DFT results

We ran PET-MAD-S 1.6 (machine-learned potential) on Cr2AgK3O8 (P-3m1) (shear strain of +1.12% between the [0001] and [1-100] directions) and found that its total energy per atom referenced to zero strain is 0.081 meV atom⁻¹ and its τ_shear is 0.138 GPa. We ran r²SCAN on TiWO4 (Cmmm) ((010) in-plane biaxial strain of +2%) (remark: doubtful: it includes the strain energy of another functional's geometry) and found that its total energy per atom referenced to zero strain is 27.64 meV atom⁻¹. When HfO2 (Pbca) (+2.4% biaxial strain in the (001) plane) is calculated with PBE (remark: doubtful), the total energy per atom referenced to zero strain is 17.16 meV atom⁻¹. We ran PBEsol on Cd2Y2KCsN4 (I-42m) ((001) in-plane biaxial strain of -0.8%) and found that its total energy per atom referenced to zero strain is 1.514 meV atom⁻¹ and its average in-plane stress (tensile positive) is -1.259 GPa.